Computed values

We ran HSE06 (relaxed in HSE06) on interstitial H in amorphous In-Ga-Zn oxide (In:Ga:Zn = 1:1:2) (162-atom sample no. 4, Fermi level at the conduction band minimum, against ½H2) (remark: a learned potential made the glass; not checked against measurements) and found that its formation energy at the most stable site (charge +1) is -1.26 eV and its formation energy at the most stable site (charge -1, counting only the hydride at -1) is 0.48 eV.
When interstitial H in amorphous In-Ga oxide (In:Ga = 1:5) (180-atom sample no. 5, Fermi level at the conduction band minimum, against ½H2) is calculated with DFT (r2SCAN) (remark: a learned potential made the glass; not checked against measurements; includes a lasting rearrangement of the glass), the formation energy at the most stable site (charge -1, as a hydroxyl beside two trapped electrons) is 0.62 eV.
When interstitial H in amorphous Ga-Zn oxide (Ga:Zn = 5:1) (174-atom sample no. 1, Fermi level at the conduction band minimum, against ½H2) is calculated with DD-PBE0 (remark: a learned potential made the glass; not checked against measurements), the formation energy at the most stable site (charge +1) is -0.07 eV and the formation energy at the most stable site (charge -1, counting only the hydride at -1) is -0.24 eV.
When vacant O site in amorphous InGaZnO₄ (270 K/ps quench) (168-atom supercell, sample 8, E_F at the CBM, referenced to ½O₂) is calculated with HISS (remark: a learned potential made the glass; not checked against measurements), the formation energy at the most stable site (charge 0) is 2.93 eV.